Q: What does HSE06 hybrid DFT give for YNi2Ge in R-3m?
A: The lowest optical phonon at the zone centre (negative if imaginary) is 106.7 cm⁻¹.

Q: What does HSE06 hybrid DFT give for Au₂LaZn₂ in Fmmm?
A: The density of states within about 0.4 eV of the Fermi level is 0.459 states/eV per atom.

Task: estimate the OFR2 result for Ga₂NiZr₆ in P-62m (under 6 GPa).
Answer: volume 18.6 Å³ per atom

Q: What does DFT (PBEsol) give for BeTe₃Zn₂ in Cc?
A: The static permittivity is 10.6.

Q: What does HSE06+D3(BJ) give for ZnSbS3 in C2/m (remark: doubtful: it relaxed to a cell whose proportions differ from the given one's by over 8%; without LO-TO splitting)?
A: The top optical phonon is 374 cm⁻¹.

Task: estimate the r2SCAN meta-GGA result for BiInO₄ in Cmmm ((001) in-plane biaxial strain of -1.5%).
Answer: lattice constant a 6.693 Å, lattice constant b 6.946 Å, lattice constant c 3.387 Å, density 8.180 g/cm³, mean distance to the nearest neighbour 2.091 Å and shortest distance from O to its first shell of neighbours 2.037 Å

Task: estimate the HSEsol result for InGa3P2As2 in R3m.
Answer: computed band gap 0.90 eV

Task: estimate the r2SCAN meta-GGA result for FeMn₂Ti₃ in P4/mmm ((001) in-plane biaxial strain of +1.5%) (remark: doubtful).
Answer: net moment 0.38 μB per atom

Task: estimate the BLYP result for Ag₂MgSr in R-3m.
Answer: energy of formation -0.40 eV per atom

Task: estimate the HSE12 result for AlLiSe₄Si in I-4.
Answer: elastic constant C33 48.12 GPa, elastic constant C44 30.89 GPa, Poisson's ratio (Hill average) 0.241, longitudinal speed of sound in a polycrystal 3.865 km/s, transverse speed of sound in a polycrystal 2.258 km/s and elastic Debye temperature 258.0 K

Task: estimate the DFT (PBEsol) result for AlKSeTe in I2₁2₁2₁ (uniaxially strained by +2.4% along [010]).
Answer: energy relative to the unstrained cell 2.070 meV/atom and uniaxial stress, positive in tension 0.872 GPa

Q: What does SevenNet-l3i5 (machine-learned potential) give for C₃GeSi₅Sn in Cm?
A: The bulk modulus is 96 GPa.